## half-Heusler HfPdSn
r²SCAN results
highest longitudinal piezoelectric constant e: 0.15 C/m²
maximum longitudinal piezoelectric strain constant: 1.0 pC/N
highest piezoelectric d constant for shear deformation: 1.7 pC/N
absolute value of the hydrostatic piezoelectric modulus dh: 0.0 pC/N
highest longitudinal piezoelectric coefficient g: 5.3 mV m/N
square of the maximum thickness-mode electromechanical coupling factor: 0.1 %

## Gd₅Mo₂O₁₂ (space group P1)
r²SCAN+U and HSE06 results
highest longitudinal piezoelectric constant e: 0.29 C/m²
maximum longitudinal piezoelectric strain constant: 2.2 pC/N
highest piezoelectric d constant for shear deformation: 4.2 pC/N
absolute value of the hydrostatic piezoelectric modulus dh: 1.3 pC/N
highest longitudinal piezoelectric coefficient g: 13.7 mV m/N
square of the maximum thickness-mode electromechanical coupling factor: 0.3 %

## Ca2AsPO7 (space group Cm)
r²SCAN results
highest longitudinal piezoelectric constant e: 0.87 C/m²
maximum longitudinal piezoelectric strain constant: 5.6 pC/N
highest piezoelectric d constant for shear deformation: 12.8 pC/N
absolute value of the hydrostatic piezoelectric modulus dh: 4.4 pC/N
highest longitudinal piezoelectric coefficient g: 69.2 mV m/N
square of the maximum thickness-mode electromechanical coupling factor: 5.6 %

## MgPdO₃ (space group R3c)
r²SCAN results
highest longitudinal piezoelectric constant e: 0.44 C/m²
maximum longitudinal piezoelectric strain constant: 3.4 pC/N
highest piezoelectric d constant for shear deformation: 5.0 pC/N
absolute value of the hydrostatic piezoelectric modulus dh: 0.2 pC/N
highest longitudinal piezoelectric coefficient g: 23.8 mV m/N
square of the maximum thickness-mode electromechanical coupling factor: 0.4 %

## BSeF (space group R3m)
r²SCAN+rVV10 and r²SCAN results
highest longitudinal piezoelectric constant e: 0.50 C/m²
maximum longitudinal piezoelectric strain constant: 10.8 pC/N
highest piezoelectric d constant for shear deformation: 14.5 pC/N
absolute value of the hydrostatic piezoelectric modulus dh: 12.4 pC/N
highest longitudinal piezoelectric coefficient g: 374 mV m/N
square of the maximum thickness-mode electromechanical coupling factor: 12.3 %

## AlNbO4 (space group Pnc2)
r²SCAN results
highest longitudinal piezoelectric constant e: 1.25 C/m²
maximum longitudinal piezoelectric strain constant: 9.5 pC/N
highest piezoelectric d constant for shear deformation: 22.2 pC/N
absolute value of the hydrostatic piezoelectric modulus dh: 1.1 pC/N
highest longitudinal piezoelectric coefficient g: 43.8 mV m/N
square of the maximum thickness-mode electromechanical coupling factor: 2.3 %

## TiRhAs (space group F4̄3m)
r²SCAN results
highest longitudinal piezoelectric constant e: 0.50 C/m²
maximum longitudinal piezoelectric strain constant: 3.3 pC/N
highest piezoelectric d constant for shear deformation: 5.7 pC/N
absolute value of the hydrostatic piezoelectric modulus dh: 0.0 pC/N
highest longitudinal piezoelectric coefficient g: 14.8 mV m/N
square of the maximum thickness-mode electromechanical coupling factor: 0.4 %

## LaMo3(BO3)4 (space group R32)
r²SCAN+U and HSE06 results
highest longitudinal piezoelectric constant e: 0.48 C/m²
maximum longitudinal piezoelectric strain constant: 11.7 pC/N
highest piezoelectric d constant for shear deformation: 32.5 pC/N
absolute value of the hydrostatic piezoelectric modulus dh: 0.0 pC/N
highest longitudinal piezoelectric coefficient g: 103 mV m/N
square of the maximum thickness-mode electromechanical coupling factor: 0.8 %

## C2H14Mn2N2O10P2 (space group P1)
r²SCAN+U+rVV10 and HSE06 results
highest longitudinal piezoelectric constant e: 0.35 C/m²
maximum longitudinal piezoelectric strain constant: 10.4 pC/N
highest piezoelectric d constant for shear deformation: 16.4 pC/N
absolute value of the hydrostatic piezoelectric modulus dh: 6.0 pC/N
highest longitudinal piezoelectric coefficient g: 150 mV m/N
square of the maximum thickness-mode electromechanical coupling factor: 3.4 %

## AgBS₂ (space group I4̄2d)
r²SCAN results
highest longitudinal piezoelectric constant e: 0.27 C/m²
absolute value of the hydrostatic piezoelectric modulus dh: 0.0 pC/N
highest longitudinal piezoelectric coefficient g: 79.9 mV m/N
square of the maximum thickness-mode electromechanical coupling factor: 0.6 %
highest e31,f under substrate clamping: 0.43 C/m²
maximum thin-film energy harvesting figure of merit: 2.2 GPa

## YBiSe3 (space group R3m)
r²SCAN+rVV10 and r²SCAN results
highest longitudinal piezoelectric constant e: 0.84 C/m²
maximum longitudinal piezoelectric strain constant: 12.5 pC/N
highest piezoelectric d constant for shear deformation: 20.8 pC/N
absolute value of the hydrostatic piezoelectric modulus dh: 16.3 pC/N
highest longitudinal piezoelectric coefficient g: 124 mV m/N
square of the maximum thickness-mode electromechanical coupling factor: 8.5 %

## CaIn2TiO6 (space group R3)
r²SCAN results
highest longitudinal piezoelectric constant e: 0.91 C/m²
maximum longitudinal piezoelectric strain constant: 6.3 pC/N
highest piezoelectric d constant for shear deformation: 13.4 pC/N
absolute value of the hydrostatic piezoelectric modulus dh: 2.2 pC/N
highest longitudinal piezoelectric coefficient g: 39.5 mV m/N
square of the maximum thickness-mode electromechanical coupling factor: 1.9 %

## MnCr₂SnO₆ (space group R3)
r²SCAN+U and HSE06 results
highest longitudinal piezoelectric constant e: 0.88 C/m²
maximum longitudinal piezoelectric strain constant: 4.7 pC/N
highest piezoelectric d constant for shear deformation: 5.9 pC/N
absolute value of the hydrostatic piezoelectric modulus dh: 1.9 pC/N
highest longitudinal piezoelectric coefficient g: 38.4 mV m/N
square of the maximum thickness-mode electromechanical coupling factor: 2.4 %

## CdZnTeSe (space group R3m)
r²SCAN+rVV10 and r²SCAN results
highest longitudinal piezoelectric constant e: 0.06 C/m²
maximum longitudinal piezoelectric strain constant: 2.2 pC/N
highest piezoelectric d constant for shear deformation: 4.4 pC/N
absolute value of the hydrostatic piezoelectric modulus dh: 0.7 pC/N
highest longitudinal piezoelectric coefficient g: 21.3 mV m/N
square of the maximum thickness-mode electromechanical coupling factor: 0.0 %

## Ca₃Sn₂O₇ (space group Cmc2₁)
r²SCAN results
highest longitudinal piezoelectric constant e: 0.42 C/m²
maximum longitudinal piezoelectric strain constant: 3.1 pC/N
highest piezoelectric d constant for shear deformation: 4.0 pC/N
absolute value of the hydrostatic piezoelectric modulus dh: 0.1 pC/N
highest longitudinal piezoelectric coefficient g: 25.2 mV m/N
square of the maximum thickness-mode electromechanical coupling factor: 0.6 %

## Zn3WN4 (space group I-42m)
r²SCAN results
highest longitudinal piezoelectric constant e: 0.38 C/m²
maximum longitudinal piezoelectric strain constant: 2.1 pC/N
highest piezoelectric d constant for shear deformation: 4.2 pC/N
absolute value of the hydrostatic piezoelectric modulus dh: 0.0 pC/N
highest longitudinal piezoelectric coefficient g: 18.9 mV m/N
square of the maximum thickness-mode electromechanical coupling factor: 0.5 %

## SrLaON (space group R3m)
r²SCAN results
highest longitudinal piezoelectric constant e: 2.38 C/m²
maximum longitudinal piezoelectric strain constant: 26.0 pC/N
highest piezoelectric d constant for shear deformation: 51.7 pC/N
absolute value of the hydrostatic piezoelectric modulus dh: 4.1 pC/N
highest longitudinal piezoelectric coefficient g: 59.4 mV m/N
square of the maximum thickness-mode electromechanical coupling factor: 8.8 %

## BiTa₇O₁₉ (space group P6̄c2)
r²SCAN results
highest longitudinal piezoelectric constant e: 0.62 C/m²
absolute value of the hydrostatic piezoelectric modulus dh: 0.0 pC/N
square of the maximum thickness-mode electromechanical coupling factor: 0.4 %

## InAlSe₃ (space group Cmc2₁)
r²SCAN+rVV10 and r²SCAN results
highest longitudinal piezoelectric constant e: 0.28 C/m²
absolute value of the hydrostatic piezoelectric modulus dh: 1.3 pC/N
square of the maximum thickness-mode electromechanical coupling factor: 0.6 %
highest e31,f under substrate clamping: 0.17 C/m²
maximum thin-film energy harvesting figure of merit: 0.31 GPa

## CaZnSi₂N₄ (space group I4̄)
r²SCAN results
highest longitudinal piezoelectric constant e: 0.97 C/m²
maximum longitudinal piezoelectric strain constant: 4.6 pC/N
highest piezoelectric d constant for shear deformation: 13.8 pC/N
absolute value of the hydrostatic piezoelectric modulus dh: 0.0 pC/N
highest longitudinal piezoelectric coefficient g: 40.4 mV m/N
square of the maximum thickness-mode electromechanical coupling factor: 2.6 %

## Sn3GeS4 (space group Pm)
r²SCAN+rVV10 and r²SCAN results
highest longitudinal piezoelectric constant e: 0.50 C/m²
maximum longitudinal piezoelectric strain constant: 11.1 pC/N
highest piezoelectric d constant for shear deformation: 18.4 pC/N
absolute value of the hydrostatic piezoelectric modulus dh: 10.4 pC/N
highest longitudinal piezoelectric coefficient g: 56.7 mV m/N
square of the maximum thickness-mode electromechanical coupling factor: 1.9 %

## GaAlN₂ (space group Pmc2₁)
r²SCAN results
highest longitudinal piezoelectric constant e: 1.03 C/m²
maximum longitudinal piezoelectric strain constant: 3.3 pC/N
highest piezoelectric d constant for shear deformation: 4.4 pC/N
absolute value of the hydrostatic piezoelectric modulus dh: 0.2 pC/N
highest longitudinal piezoelectric coefficient g: 36.7 mV m/N
square of the maximum thickness-mode electromechanical coupling factor: 3.0 %

## In₅P₃S₃ (space group Pmm2)
r²SCAN+rVV10 and r²SCAN results
highest longitudinal piezoelectric constant e: 0.28 C/m²
maximum longitudinal piezoelectric strain constant: 7.0 pC/N
highest piezoelectric d constant for shear deformation: 16.6 pC/N
absolute value of the hydrostatic piezoelectric modulus dh: 0.1 pC/N
highest longitudinal piezoelectric coefficient g: 75.3 mV m/N
square of the maximum thickness-mode electromechanical coupling factor: 1.1 %

## ZnBe₂S₃ (space group Fdd2)
r²SCAN results
highest longitudinal piezoelectric constant e: 0.11 C/m²
maximum longitudinal piezoelectric strain constant: 0.8 pC/N
highest piezoelectric d constant for shear deformation: 1.3 pC/N
absolute value of the hydrostatic piezoelectric modulus dh: 0.0 pC/N
highest longitudinal piezoelectric coefficient g: 11.0 mV m/N
square of the maximum thickness-mode electromechanical coupling factor: 0.1 %